First-principles data

Within DFT-LDA, the (100) surface of B2CaCo2N (I4/mmm, #139) (3.4 Å film) is found to have a density of states within about 0.2 eV of the Fermi level of 0.871 states/eV per atom, a spin polarisation near the Fermi level of -51.38 % and a largest spin moment on one atom of 0.959 μB.
Within DFT (PBEsol), the (11-20) surface of MoNbTi (P3m1, #156) (4.5 Å film) is found to have a work function of 4.46 eV.
Within r2SCAN meta-GGA, Pt2Si2TiZr (Pmc21, #26) is found to have a volume of 15.6 Å³ per atom.
Co5Si (P4/mmm) was studied in DFT (PBEsol), where its density of states within about 0.2 eV of the Fermi level equals 1.004 states/eV per atom, its spin polarisation near the Fermi level equals -61.84 % and its largest spin moment on one atom equals 1.744 μB.
The neutral H vacancy in Ba2H6Os (Fm-3m, #225) (36-atom cell, from the pure elements) was studied in SCAN (remark: doubtful: it includes the strain energy of another functional's geometry), where its defect formation energy equals 1.80 eV.
Within HSEsol, S replacing O in scheelite-type O4VY (1 in 16) is found to have a calculated widest gap near the Fermi level of 2.841 eV and a calculated gap between filled and empty levels of 2.841 eV. Measurements on undoped O4VY (I41/amd) find a band gap of 3.8 eV.
Ag2CdGeSe3Te (Cm) was studied in PET-OMAD-S (machine-learned potential), where its bulk modulus equals 49 GPa.
Li substituting for Ga (site 1 of 2) in BaSrGa2Al2 (P4mm) (1 in 8) was studied in HISS+SOC, where its density of states within about 0.4 eV of the Fermi level equals 0.316 states/eV per atom.
BInNiRh2 (P4/mmm, #123) was studied in HSE06 hybrid DFT, where its density of states within about 0.4 eV of the Fermi level equals 0.156 states/eV per atom.
Pb replacing Ta in AsTa (I41md, #109) (1 in 18) was studied in MS0 (remark: doubtful: it includes the strain energy of another functional's geometry), where its substitution energy equals 4.68 eV.
Within DFT (PBEsol), the (110) surface of L21 Ag2InY (4.9 Å film) is found to have a work function of 3.82 eV.
The (001) surface of NpS (Fm-3m, #225) (8.1 Å film) was studied in HSE06 hybrid DFT, where its work function equals 2.12 eV.